| Compound | Symmetry | Case | Theory | Result |
|---|---|---|---|---|
| tetragonal TaWPt2 | P4/mmm | - | r²SCAN | mass density 20.00 g/cm³; atomisation energy per atom 7.25 eV atom⁻¹; DOS at the Fermi level 0.682 per eV per atom |
| tetragonal YCoGe | P4/nmm | - | r²SCAN | mass density 6.56 g/cm³; energy relative to competing phases 7 meV atom⁻¹; atomisation energy per atom 4.89 eV atom⁻¹; DOS at the Fermi level 0.32 per eV per atom |
| hexagonal Mo2PS2 | P63/mmc | - | r²SCAN | mass density 5.49 g/cm³; energy relative to competing phases 37 meV atom⁻¹; atomisation energy per atom 4.94 eV atom⁻¹; DOS at the Fermi level 0.13 per eV per atom |
| trigonal Zn3Ge5Te9 | P3m1 | - | r²SCAN+rVV10 | mass density 6.06 g/cm³; energy relative to competing phases 70 meV atom⁻¹; atomisation energy per atom 2.96 eV atom⁻¹; DOS at the Fermi level 0.46 per eV per atom |
| tetragonal HfFe2Si2 | I4/mmm | spin-restricted | r²SCAN | mass density 8.62 g/cm³; atomisation energy per atom 5.44 eV atom⁻¹; DOS at the Fermi level 0.495 per eV per atom |
| triclinic V11Se16 | P-1 | - | GGA-PBEsol | mass density 6.44 g/cm³; energy relative to competing phases 2 meV atom⁻¹; DOS at the Fermi level 0.65 per eV per atom |
| orthorhombic Th3Te | Cmcm | - | r²SCAN | mass density 10.94 g/cm³; energy relative to competing phases 132 meV atom⁻¹; atomisation energy per atom 5.51 eV atom⁻¹; DOS at the Fermi level 0.90 per eV per atom |
| hexagonal ErZnGa | P63mc | - | r²SCAN | mass density 8.68 g/cm³; energy relative to competing phases -65 meV atom⁻¹; DOS at the Fermi level 0.12 per eV per atom |
| tetragonal La2TbAu2As4 | P4/nmm | - | r²SCAN | mass density 8.76 g/cm³; energy relative to competing phases 102 meV atom⁻¹; DOS at the Fermi level 0.16 per eV per atom |
| tetragonal Cu2InGa5As4S4 | P-4m2 | - | r²SCAN | mass density 4.96 g/cm³; energy relative to competing phases 29 meV atom⁻¹; atomisation energy per atom 3.52 eV atom⁻¹ |
| tetragonal Be3GePN5 | P-4 | - | r²SCAN | mass density 4.01 g/cm³; energy relative to competing phases 25 meV atom⁻¹; atomisation energy per atom 5.24 eV atom⁻¹ |
| monoclinic Ca5Mg4N6 | P21/c | - | r²SCAN | mass density 2.91 g/cm³; energy relative to competing phases 67 meV atom⁻¹; atomisation energy per atom 3.97 eV atom⁻¹ |
| cubic Na3Er4Pd24AuO32 | Im-3 | - | r²SCAN | mass density 8.72 g/cm³; energy relative to competing phases 33 meV atom⁻¹ |
| orthorhombic ZrTa2B4Bi2 | Immm | - | r²SCAN | mass density 10.76 g/cm³; energy relative to competing phases 263 meV atom⁻¹; atomisation energy per atom 6.14 eV atom⁻¹; DOS at the Fermi level 0.33 per eV per atom |
| monoclinic Sc2Zr2N3 | C2/m | - | r²SCAN | mass density 5.51 g/cm³; energy relative to competing phases 77 meV atom⁻¹; atomisation energy per atom 6.60 eV atom⁻¹; DOS at the Fermi level 0.33 per eV per atom |
| Ba4Ga2TiTeO12 | C2/m | - | r²SCAN | mass density 6.73 g/cm³; atomisation energy per atom 5.33 eV atom⁻¹ |